DFT results

Q: What does PBE+D3(BJ) give for a neutral bromine vacancy in K₅Cl₃Br₂ (C2/m) (simulation box of 30 atoms)?
A: The net spin moment of the cell is 0.986 μB and the largest spin moment on one atom is 0.194 μB.